Within HSE06, LaSc3S6 [P21/m, No. 11] (remark: with a line 86% as strong at 253 cm⁻¹) is found to have a frequency ω of the mode with the highest IR intensity at the HSE06 level of 264 cm-1. Mn3Al2O8 [C2/m] was studied in HSE06, where its frequency ω of the mode with the highest IR intensity at the HSE06 level equals 639 cm-1, its band strength A of the most intense infrared absorption with the HSE06 hybrid functional equals 2235 km/mol per formula unit, its volume-normalized sum of all IR mode intensities calculated with HSE06 equals 88.97 km/mol per Å³, its strongest IR line intensity normalized to the sum of all IR intensities, calculated with HSE06 equals 19 % and its highest Γ-point phonon frequency without LO–TO splitting (HSE06) equals 771 cm-1. Mn3Ga2O8 [C2/m, No. 12] was studied in HSE06, where its frequency ω of the mode with the highest IR intensity at the HSE06 level equals 594 cm-1, its band strength A of the most intense infrared absorption with the HSE06 hybrid functional equals 2217 km/mol per formula unit, its volume-normalized sum of all IR mode intensities calculated with HSE06 equals 79.70 km/mol per Å³, its strongest IR line intensity normalized to the sum of all IR intensities, calculated with HSE06 equals 20 % and its highest Γ-point phonon frequency without LO–TO splitting (HSE06) equals 749 cm-1. Ho3CrO6 [R-3] was studied in HSE06 (remark: with a line 87% as strong at 454 cm⁻¹), where its frequency ω of the mode with the highest IR intensity at the HSE06 level equals 367 cm-1. MgSn2O5 [Cmcm] was studied in HSE06 (remark: with a line 85% as strong at 603 cm⁻¹), where its frequency ω of the mode with the highest IR intensity at the HSE06 level equals 416 cm-1. Within HSE06, hedenbergite (CaFeSi2O6) (remark: with a line 86% as strong at 1036 cm⁻¹) is found to have a frequency ω of the mode with the highest IR intensity at the HSE06 level of 873 cm-1. Within HSE06, Bi3ScS6 [R-3, No. 148] (remark: with a line 85% as strong at 102 cm⁻¹) is found to have a frequency ω of the mode with the highest IR intensity at the HSE06 level of 216 cm-1.